Simulation summary

When Al on Zn's site next to a vacancy of Zn in InGaZnO4 [P2/m] (with its cations ordered, net spin 1 μB at charge 0 and 0 μB at charge -1) is calculated with HISS (remark: one charge is never the lowest (negative U); such values missed their lab check), the relaxation energy (charge 0, from the geometry of charge -1) is 1.20 eV, the Huang Rhys factor (charge 0, from the geometry of charge -1) is 43, the effective phonon energy (charge 0, along the 0/-1 configuration coordinate) is 24 meV, the relaxation energy (charge -1, from the geometry of charge 0) is 1.63 eV, the Huang Rhys factor (charge -1, from the geometry of charge 0) is 45 and the effective phonon energy (charge -1, along the 0/-1 configuration coordinate) is 33 meV.
When the V_Zn-Hᵢ complex in ZnO (zinc oxide) (M_tot = 2 μ_B at q = +1, M_tot = 1 μ_B at q = 0) is calculated with hybrid DFT (HSE06) (remark: from an extrapolated curve; such values missed their lab check), the relaxation energy (charge +1, from the geometry of charge 0) is 0.67 eV and the Huang Rhys factor (charge +1, from the geometry of charge 0) is 24.
When the Hg_Mg defect in MgO (magnesium oxide) (M_tot = 0 μ_B at q = 0, M_tot = 1 μ_B at q = -1) is calculated with hybrid DFT (HSE06) (remark: such values missed their lab check), the relaxation energy (charge 0, from the geometry of charge -1) is 1.26 eV, the Huang Rhys factor (charge 0, from the geometry of charge -1) is 17, the effective phonon energy (charge 0, along the 0/-1 configuration coordinate) is 71 meV, the relaxation energy (charge -1, from the geometry of charge 0) is 1.13 eV, the Huang Rhys factor (charge -1, from the geometry of charge 0) is 15 and the effective phonon energy (charge -1, along the 0/-1 configuration coordinate) is 67 meV.
We ran DFT (r2SCAN) on the Cl_O defect in monoclinic zirconia (O site with 3 Zr ligands, mean bond length 2.09 Å, net spin moment 0 μB when the charge is +1 and 1 μB when it is 0) (remark: such values missed their lab check) and found that its relaxation energy (charge +1, from the geometry of charge 0) is 0.63 eV, its Huang Rhys factor (charge +1, from the geometry of charge 0) is 12, its effective phonon energy (charge +1, along the +1/0 configuration coordinate) is 42 meV and its effective phonon energy (charge 0, along the +1/0 configuration coordinate) is 28 meV.
We ran DD-r²SCAN on the V_C-Hᵢ complex in 4H-silicon carbide (at the k site of C, total magnetic moment 1 μ_B for q = 0 and 0 μ_B for q = -1) (remark: such values missed their lab check) and found that its relaxation energy (charge 0, from the geometry of charge -1) is 0.49 eV, its Huang Rhys factor (charge 0, from the geometry of charge -1) is 9.8, its effective phonon energy (charge 0, along the 0/-1 configuration coordinate) is 44 meV, its relaxation energy (charge -1, from the geometry of charge 0) is 0.43 eV, its Huang Rhys factor (charge -1, from the geometry of charge 0) is 8.6 and its effective phonon energy (charge -1, along the 0/-1 configuration coordinate) is 44 meV.
We ran DFT (r2SCAN) on the Pd_Ga defect in GaAs (gallium arsenide) (M_tot = 2 μ_B at q = +1, M_tot = 3 μ_B at q = 0) (remark: the spin is unsure; such values missed their lab check) and found that its relaxation energy (charge +1, from the geometry of charge 0) is 0.05 eV, its Huang Rhys factor (charge +1, from the geometry of charge 0) is 3.2, its effective phonon energy (charge +1, along the +1/0 configuration coordinate) is 12 meV, its relaxation energy (charge 0, from the geometry of charge +1) is 0.06 eV, its Huang Rhys factor (charge 0, from the geometry of charge +1) is 3.5 and its effective phonon energy (charge 0, along the +1/0 configuration coordinate) is 14 meV.
We ran hybrid DFT (HSE06) on the Se_O defect in bixbyite indium oxide [Ia3̄] (M_tot = 0 μ_B at q = +4, M_tot = 1 μ_B at q = +3) (remark: it has rearranged away from the named sites; one charge is never the lowest (negative U); from an extrapolated curve; such values missed their lab check) and found that its relaxation energy (charge +3, from the geometry of charge +4) is 1.69 eV and its Huang Rhys factor (charge +3, from the geometry of charge +4) is 72.
We ran HISS on the W_Hf-Hᵢ complex in monoclinic hafnium oxide (M_tot = 1 μ_B at q = -2, M_tot = 0 μ_B at q = -3) (remark: such values missed their lab check) and found that its relaxation energy (charge -2, from the geometry of charge -3) is 0.98 eV, its Huang Rhys factor (charge -2, from the geometry of charge -3) is 28, its effective phonon energy (charge -2, along the -2/-3 configuration coordinate) is 29 meV, its relaxation energy (charge -3, from the geometry of charge -2) is 0.95 eV, its Huang Rhys factor (charge -3, from the geometry of charge -2) is 25 and its effective phonon energy (charge -3, along the -2/-3 configuration coordinate) is 31 meV.
When the Ptᵢ defect in α-alumina [R3̄c] (total spin moment of 0 μB in the 0 charge state and 1 μB in the -1 charge state, with a metastable structure in the 0 charge state) is calculated with DFT (r2SCAN) (remark: one charge is never the lowest (negative U); from an extrapolated curve; such values missed their lab check), the relaxation energy (charge -1, from the geometry of charge 0) is 2.29 eV.
When S on O's site in HfZrO4 [Pc] (on the O site with 2 Hf + 1 Zr neighbours at a mean 2.11 Å, net spin 1 μB at charge +3 and 0 μB at charge +2, in a metastable form at charge +2) is calculated with DD-r²SCAN (remark: one charge is never the lowest (negative U); such values missed their lab check), the relaxation energy (charge +3, from the geometry of charge +2) is 1.20 eV, the Huang Rhys factor (charge +3, from the geometry of charge +2) is 33, the effective phonon energy (charge +3, along the +3/+2 configuration coordinate) is 31 meV, the relaxation energy (charge +2, from the geometry of charge +3) is 1.74 eV, the Huang Rhys factor (charge +2, from the geometry of charge +3) is 47 and the effective phonon energy (charge +2, along the +3/+2 configuration coordinate) is 33 meV.
We ran HISS on Al on Si's site next to interstitial Si in diamond cubic Si [Fd-3m] (net spin 1 μB at charge +2 and 0 μB at charge +1) (remark: it has rearranged away from the named sites; such values missed their lab check) and found that its relaxation energy (charge +2, from the geometry of charge +1) is 0.01 eV, its Huang Rhys factor (charge +2, from the geometry of charge +1) is 0.31, its effective phonon energy (charge +2, along the +2/+1 configuration coordinate) is 35 meV, its relaxation energy (charge +1, from the geometry of charge +2) is 0.01 eV, its Huang Rhys factor (charge +1, from the geometry of charge +2) is 0.31 and its effective phonon energy (charge +1, along the +2/+1 configuration coordinate) is 35 meV.
When the P_N-Gaᵢ complex in GaN (gallium nitride) (total spin moment of 0 μB in the +3 charge state and 1 μB in the +2 charge state, with a metastable structure in the +3 charge state) is calculated with DFT (r2SCAN) (remark: one charge is never the lowest (negative U); such values missed their lab check), the relaxation energy (charge +3, from the geometry of charge +2) is 0.78 eV, the Huang Rhys factor (charge +3, from the geometry of charge +2) is 31, the effective phonon energy (charge +3, along the +3/+2 configuration coordinate) is 21 meV, the relaxation energy (charge +2, from the geometry of charge +3) is 0.63 eV, the Huang Rhys factor (charge +2, from the geometry of charge +3) is 29 and the effective phonon energy (charge +2, along the +3/+2 configuration coordinate) is 17 meV.